When the (001) Pd5AuBi2 surface in Pmma, orthorhombic is calculated with DFT (r2SCAN) (remark: on the Pd side of (001), next to Pd), the CH4 dissociation barrier relative to the adsorbed molecule at the r2SCAN level is 0.94 eV, the dissociative adsorption barrier of gas-phase CH4 (r2SCAN) is 0.836 eV, the EFS(CH4 dissociation, adjacent fragments, r²SCAN) is 0.51 eV and the energy of the CH4 dissociation transition state with the r2SCAN functional is 0.84 eV.
We ran r2SCAN+U on AlV3O9 in C2/c, monoclinic and found that its magnetic moment is 0.00 μB per atom.
When CuMgF5 in C2/c, monoclinic is calculated with DFT (r2SCAN), the largest site-resolved magnetic moment is 1.22 μ_B, the saturation magnetization is 0.00 T and the energy of the lowest non-ferromagnetic order relative to the ferromagnetic state is -68 meV per magnetic atom.
When V as a dilute alloying solute in NbRe in Cmmm, orthorhombic is calculated with DFT (r2SCAN), the V solution enthalpy is -0.49 eV, the V solution enthalpy at saturation is 0.26 eV and the ΔV_rel(V) is -4.2 Å³.
When the neutral Cd vacancy (VCd) in ordered Cd0.2Zn0.8Se in I-4, tetragonal (Cd-rich regime) is calculated with r2SCAN+rVV10, the E_form is 3.60 eV.
We ran r2SCAN+U on the (010) Li4Ni3Mn3W2O16 surface in Cm, monoclinic (on: anion) and found that its H adsorption energy at an anion site is -1.42 eV.
When LaCo8Si5 in I4/mcm is calculated with DFT (r2SCAN), the volume is 12.5 Å³/atom.
We ran r2SCAN+rVV10 on Pb3Bi2Te2S4 in R-3m, rhombohedral and found that its volume is 28.8 Å³/atom.
When the (100) K4GeSe4 surface in P-43n, cubic is calculated with the study of adsorption in HSE06 (starting from r2SCAN+rVV10's structures), the CO adsorption energy (HSE06) is -0.69 eV.
We ran DFT (r2SCAN) on TlSbO3 in R-3, rhombohedral and found that its bulk modulus is 31 GPa.
When Sc2Hf3Ge4 in P21/c, monoclinic is calculated with r2SCAN+rVV10, the mass density is 8.91 g/cm³, the decomposition energy (negative if stable) is -2 meV atom⁻¹, the energy of cohesion is 5.83 eV per atom and the total density of states (TDOS) at EF is 0.56 per eV per atom.
We ran DFT (r2SCAN) on the (111) Rh3Sn7 surface in Im-3m, cubic and found that its ΔE_H* (r2SCAN) is 0.038 eV, its r2SCAN Ead(CO) is -1.52 eV and its atomic hydrogen adsorption energy minus CO adsorption energy from the r²SCAN meta-GGA is 1.56 eV.
When the (210) surface of B20 CoGe in P213 (no spin) is calculated with DFT (r2SCAN), the specific surface energy is 1.45 J/m^2.
When La3ZnAlS7 in P63 is calculated with a calculation of effective masses (r2SCAN on HSE06's structure, without spin-orbit coupling), the energy separation between the highest and second-highest valence bands at the VBM k-point is 0.04 eV.
We ran the study of adsorption in HSE06+D4 (starting from r2SCAN+rVV10's structures) on the (001) Ag2PbTe3 surface in Immm, orthorhombic and found that its ΔE_ads(CO) at the HSE06-D4 level is -0.24 eV.
We ran r2SCAN+rVV10 on ordered AgTe1.5S0.5 in Cc, monoclinic and found that its E_f is -0.01 eV per atom.
When Dy2Rh2In in Immm, orthorhombic is calculated with DFT (r2SCAN) (remark: 4f levels left out), the computed E_gap is 0.00 eV.
We ran DFT (r2SCAN) on Zr4RuPd in P4/mmm, tetragonal and found that its modulus of rigidity (G) is 56 GPa and its Young's modulus E is 149 GPa.
We ran DFT (r2SCAN) on interstitial H (H_{i}) in Ti8C3N2 in C2/m, monoclinic and found that its binding energy Eb of one inserted H atom is 0.76 eV, its volume change on inserting one H atom is -0.6 Å³ and its total magnetic moment of the cell with one extra H atom relative to the pristine cell is 0.00 μ_B.
When Ca8Bi5As in I-4, tetragonal is calculated with r2SCAN+rVV10, the mass density is 5.62 g/cm³, the decomposition energy (negative if stable) is 19 meV atom⁻¹, the energy of cohesion is 3.47 eV per atom and the total density of states (TDOS) at EF is 0.62 per eV per atom.
When CaY15Si16 in Cmm2, orthorhombic is calculated with DFT (r2SCAN), the volume is 21.8 Å³/atom.
When the (010) ScGe surface in Cmcm, orthorhombic is calculated with r2SCAN+rVV10, the specific surface energy is 1.26 J/m^2.
When the (20-1) ordered CuInTe0.5S1.5 surface in C2, monoclinic is calculated with r2SCAN+rVV10, the specific surface energy is 0.59 J/m^2.
We ran DFT (r2SCAN) on CuCdIn in Fmmm, orthorhombic and found that its E_f is 0.00 eV per atom.
When SnNbS2 in P63/mmc, hexagonal is calculated with r2SCAN+rVV10, the modulus of rigidity (G) is 32 GPa and the Young's modulus E is 84 GPa.
When Ag16ScGa7Al8S32 in I-4 is calculated with r2SCANh, the computed E_gap is 2.79 eV.
When LiInP2Se6 in C2 is calculated with HSE06+D3, the magnetic moment is 0.00 μB per atom.
We ran r2SCAN+U on MnBO3 in C2/c, monoclinic and found that its magnetic moment is 0.80 μB per atom.
When the (10-11) Zr4AlN2 surface in P63/mmc, hexagonal is calculated with DFT (r2SCAN), the E_vac − EF is 3.59 eV.
When HfVO4 in P2/c, monoclinic is calculated with r2SCAN+U, the modulus of rigidity (G) is 104 GPa and the Young's modulus E is 273 GPa.
We ran DFT (r2SCAN) on Mn2RuGe5 in P-4n2, tetragonal and found that its largest site-resolved magnetic moment is 3.17 μ_B, its saturation magnetization is 0.07 T, its magnitude of the spin polarisation of the Fermi-level density of states is 8 % and its energy of the lowest non-ferromagnetic order relative to the ferromagnetic state is -171 meV per magnetic atom.
We ran r2SCAN+rVV10 on BeIn2Se4 in I-4 and found that its E_f is -0.75 eV per atom.